| Compound | Space group | System | Method | Remark | Result |
|---|---|---|---|---|---|
| RhRuTe4 | P2_1/c | (001) face, film thickness 12.8 Å | DFT-r2SCAN | - | average nearest-neighbor distance 2.614 Å; film thickness t from the outermost nuclear positions 11.36 Å; separation of the closest pair of atoms 2.515 Å |
| CoIr | - | slab model of the (010) surface, approximately 8 Å in thickness, {0001}-oriented in the parent hexagonal frame, platinum in place of the outermost cobalt | DFT-PBEsol | - | average nearest-neighbor distance 2.545 Å; separation of the outermost nuclei along the surface normal 6.715 Å; nearest-neighbour separation between a substitutional atom and the host film 2.555 Å |
| MnAu4Ag | P4/mmm | (101) surface, 12.5 Å film | DFT-r2SCAN | not the ground state | average nearest-neighbor distance 2.779 Å; film thickness t from the outermost nuclear positions 11.51 Å; separation of the closest pair of atoms 2.645 Å |
| Ni3Rb2S4 | Fmmm | (110) face, film thickness 10.0 Å | DFT-r2SCAN | - | average nearest-neighbor distance 2.407 Å; film thickness t from the outermost nuclear positions 8.372 Å; separation of the closest pair of atoms 2.058 Å |
| ordered CdS0.6Te0.4 | R3m | (11-20) face, film thickness 8.6 Å | DFT-HSE06 | - | average nearest-neighbor distance 2.580 Å; film thickness t from the outermost nuclear positions 7.675 Å; separation of the closest pair of atoms 2.470 Å |
| Y6N5F | C2/m | (010) surface, 15.5 Å film | DFT-r2SCAN | - | average nearest-neighbor distance 2.329 Å; film thickness t from the outermost nuclear positions 14.33 Å; separation of the closest pair of atoms 2.218 Å |
| SnZnRhIr | F-43m | (110) face, film thickness 4.4 Å | DFT-r2SCAN | - | average nearest-neighbor distance 2.633 Å; film thickness t from the outermost nuclear positions 2.677 Å; separation of the closest pair of atoms 2.601 Å |
| LaBr3 | - | slab model of the (0001) surface, approximately 11 Å thick, with I on the outermost Br sites | DFT-PBEsol | - | average nearest-neighbor distance 3.052 Å; separation of the outermost nuclei along the surface normal 9.732 Å; nearest-neighbour separation between a substitutional atom and the host film 3.092 Å |